- O vacancy near the interface of amorphous Al2O3 on bixbyite In2O3(001), 2.4 Å into the bixbyite In2O3 from interface 1, at a site bonded to 4 In: TASK (remark: one site in one model; the same calculation in HSE06 missed its lab check) effective U for charge state +1 -0.74 eV
- TiSi (titanium monosilicide) in Pnma, (001) facet, outer planes as cut: Si/Ti/Ti/Si at depths of 0.0/0.1/1.4/1.5 Å, axes: 6.5 × 3.6 × 5.0 Å: r2SCAN+rVV10//rev-vdW-DF2 (remark: not checked against measurements) vacuum work function 4.14 eV
- NiSi (nickel monosilicide) in Pnma, B diffusing interstitially: r2SCAN+rVV10 on rescaled r2SCAN geometries (remark: not checked against measurements; a lower path may have been missed) classical energy barrier to three-dimensional migration (no ZPE) 1.54 eV, energy barrier to diffusion in 3D with zero-point vibrational energy from r2SCAN 1.55 eV
- an intermediate of the gas-phase ligand exchange In(CH3)3 + AlH3 → InH(CH3)2 + AlH2(CH3), singlet, with both the old and the new bonds: r2SCAN-D4//ωB97X-D3(BJ) (remark: not checked against measurements) H_rel (298 K, separated reactants as zero) -121.0 kJ/mol
- a-W2N, non-spin-polarized, neighbour cutoff = sum of covalent radii + 0.45 Å: r²SCAN (remark: a learned potential made the glass) average number of W neighbors per N atom 4.72, average number of N neighbors per W atom 2.36, mean number of tungsten atoms coordinating each W atom 11.12
- a-InGaZnO4, O atom (bonded to 2 In and 2 Ga; 3.05 Å from the defect) at interstitial H (charge -1; as H on metal; nearest metals Ga at 1.6 Å, Zn at 2.9 Å, Ga at 3.2 Å, In at 3.2 Å and Ga at 3.3 Å): HSE06 on r2SCAN geometries (remark: such values missed their lab check; a learned potential made the glass; usually not the lowest form at this charge) ¹⁷O quadrupolar coupling constant C_Q -1.75 MHz
- β-Si3N4(0001) terminated with 6.0 NH2 and 6.0 NH groups per nm², reaction N-H* + HfCp(NMe2)3 → N-Hf(C5H5)(NMe2)2* + HNMe2 (first ligand exchange), lateral cell area of 1.50 nm²: ωB97M-V//r2SCAN+rVV10 (remark: not checked against measurements) precursor-state adsorption energy before reaction (negative = bound) -0.93 eV, reaction energy ΔE, separated reactants → separated products -0.53 eV, reaction energy at the most stable site found, from separated reactants to separated products -0.63 eV, product-complex energy relative to the separated reactants (products adsorbed, not yet desorbed) -0.17 eV
- substitutional nitrogen at the O site in the 180° polarization domain wall lying on (010) in Pca2_1 HfO2, Pbca-like wall, tetragonal distortion reversed, polar layers in registry, charge state -1, defect at (0.25, 0.25, 0.25) in the nonpolar parent cell, 4-fold coordinated O site, one defect per 53 Å² of wall area: PBEsol on r2SCAN+rVV10 geometries (remark: not checked against measurements; uncorrected for its images' field, which can attract the wall) trapping energy of the defect at the domain wall, positive if attractive 0.009 eV, magnitude of the energy change of the defect from one domain to the other 0.000 eV